(010) Cr2Y2C3 surface (space group C2/m), 5.0 Å thick film
functional: rMS-RPBEl
WF: 3.5 eV

(101) ZnCu2Br4 surface (space group I-42m), 10.0 Å thick film
functional: EV93
E_vac − E_CBM: 3.1 eV

(101) Mo4WSi3 surface (space group I4/mcm), 4.4 Å thick film
functional: PBEsol
DOS near E_F (about ±0.2 eV): 0.833 states/eV per atom

FePd2O6, neutral Fe vacancy in a sheet, 36-atom cell, from the pure elements
functional: TM
remark: doubtful: it includes the strain energy of another functional's geometry
formation enthalpy: 6.5 eV

Al2Nb5TiC4 (space group P-3m1), neutral Al-on-C antisite defect (next to 6 Nb), supercell size: 48 atoms, reference: pure elements
functional: r²SCAN
formation enthalpy: 5.7 eV

(100) YB surface (space group Cmcm), 7.0 Å thick film
functional: r²SCAN
computed band gap E_g: 0.0 eV

BeZnSe2 (space group Pmc21), (010) surface, 6.6 Å film
functional: PBEsol
computed band gap E_g: 2.5 eV

(11-20) AlInLa surface (space group P-6m2), 11.9 Å thick film
functional: HSE06
DOS near E_F (about ±0.2 eV): 0.455 states/eV per atom